Simulation summary

Compound & Symmetry & Theory & Formation energy from the elements [eV/atom] \\
\hline
CaCuGaP2 & P3m1 & r²SCAN+rVV10 & -0.71 \\
FeO2H2F & Cc, monoclinic & DFT (r2SCAN) & -1.57 \\
HeCoF3 & I4/mcm, tetragonal & hybrid DFT (HSE06) & -1.77 \\
PtCdO3 & P6_322, hexagonal & hybrid DFT (HSE06) & -0.63 \\
GaCo5Fe4 & R-3m, rhombohedral & DFT (r2SCAN) & -0.24 \\
NaPF6 & I4/m, tetragonal & DFT (r2SCAN) & -2.95 \\
Pd7PrB & P4/nmm, tetragonal & r²SCAN+rVV10 & -0.47 \\
HeCuF3 & R-3c, rhombohedral & DFT (r2SCAN) & -1.28 \\
FeSr4O5 & Pmmm, orthorhombic & r²SCAN+U & -2.74 \\
BaPb2PF11 & Cmmm, orthorhombic & r²SCAN+rVV10 & -3.08 \\
FeLaTeO6 & P-31c, trigonal & hybrid DFT (HSE06) & -2.04 \\
Sm2Zn6Ge3 & P-62m & DFT (PBE) & -0.41 \\